Calculations on the (100) face of monoclinic Li₅CuO₄ (space group C2/m, monoclinic) (4.5 Å film) with SevenNet-0 (machine-learned potential) yield a surface formation energy of 1.31 J m⁻². Calculations on the (0001) face of rhombohedral Bi₂S₃ (space group R-3c, rhombohedral) (9.3 Å film) with HSE06 yield a surface formation energy of 0.32 J m⁻². With PET-OMat-S (machine-learned potential), we obtain for the (11-20) face of trigonal Zr₄CN₃ (space group P-3m1, trigonal) (4.8 Å film) a surface formation energy of 2.20 J m⁻². Calculations on the (001) surface of SrCa3Rh (space group P-1) (14.1 Å film) with PBEsol yield a surface formation energy of 0.51 J m⁻². With SevenNet-l3i5 (machine-learned potential), we obtain for the (10-10) face of trigonal Sc₂Zn₂O₅ (space group P-3m1, trigonal) (5.5 Å film) a surface formation energy of 0.64 J m⁻². With PBEsol+D3(BJ), we obtain for the (101) face of tetragonal Mg₂Au₂Ag (space group P4/mbm, tetragonal) (11.9 Å film) (remark: doubtful: it includes the strain energy of another functional's geometry) a surface formation energy of 1.69 J m⁻². With LDA, we obtain for the (010) face of orthorhombic Cd₄HgS₃Se₂ (space group Imm2, orthorhombic) (10.5 Å film) (remark: doubtful: it includes the strain energy of another functional's geometry) a surface formation energy of 0.51 J m⁻². Calculations on the (101) surface of BaLa2O2 (space group I4/mmm) (12.2 Å film) with AM05 (remark: doubtful: it includes the strain energy of another functional's geometry) yield a surface formation energy of 0.68 J m⁻².